compound & symmetry & case & functional & remark & result \\
\hline
chalcopyrite CdSiAs2 & I-42d & - & B3LYP+SOC & - & lowest zone-center optical phonon frequency (negative if imaginary) 56.38 cm-1 \\
NiPtPb2 & P-3m1 & - & PBEsol & - & bulk elastic modulus 109 GPa \\
HfTaN & Pmn21 & - & r2SCAN+SOC & - & average volume per atom 14.1 Å^3/atom \\
YPt2Pd & P4/mmm & - & PET-OMat-S (machine-learned potential) & - & average volume per atom 17.5 Å^3/atom \\
Ti2GaAl & Fm-3m & - & MS-B86bl & - & heat of formation -0.31 eV atom⁻¹ \\
L12 NbRu3 & - & (111) plane strained biaxially by -0.8% & PET-OMat-S (machine-learned potential) & - & energy relative to the unstrained structure 3.057 meV atom⁻¹; average in-plane stress (tensile positive) -4.223 GPa \\
half-Heusler NbIrGe & F-43m & - & HSE06 & - & computed electronic band gap 1.29 eV \\
NaLi2AcP2 & P-3m1 & - & r2SCAN & - & lowest zone-center optical phonon frequency (negative if imaginary) 98.92 cm-1; average high-frequency dielectric constant 8.321; directionally averaged long-wavelength refractive index 2.885 \\
ZrVNbN3 & P3m1 & - & HSE12s & - & computed electronic band gap 0.00 eV \\
ordered InP0.75Sb0.25 & Amm2 & (100) plane strained biaxially by +1.5% & r2SCAN & - & largest In–ligand distance in the first coordination shell 2.785 Å; out-of-plane strain normal to (100) -0.957 % \\
InGa3PSb3 & P3m1 & +2% uniaxial strain along [0001] & HSE12+SOC & - & computed minimum vertical band gap 0.262 eV; energy relative to the unstrained structure 4.103 meV atom⁻¹; uniaxial tensile stress (negative in compression) 2.324 GPa \\
Pb3Zn2S2Se3 & R3m & - & r2SCAN+rVV10 & - & CBM effective mass 0.21 m_0 \\
HfZr3Ge2N2 & P3m1 & - & mBEEF & - & D(E) averaged from about 0.2 eV below to about 0.2 eV above EF 0.376 states/eV per atom \\
Pb5Ge4Si3 & P3m1 & - & PET-OMat-S (machine-learned potential) & - & VRH shear modulus G 9.75 GPa; Hill Young's modulus EH 27.12 GPa; elastic stiffness coefficient c11 54.27 GPa; elastic stiffness coefficient c12 25.41 GPa; elastic stiffness coefficient c13 38.43 GPa; elastic stiffness coefficient c33 71.85 GPa \\
CdC2N2Se2 & C2/c & - & LMBJ & - & computed electronic band gap 3.56 eV \\
RuPdO4 & Cmmm & - & HSE06 & doubtful: the run may have ended in a false, metastable or unconverged electronic or spin state & D(E) averaged from about 0.4 eV below to about 0.4 eV above EF 0.217 states/eV per atom \\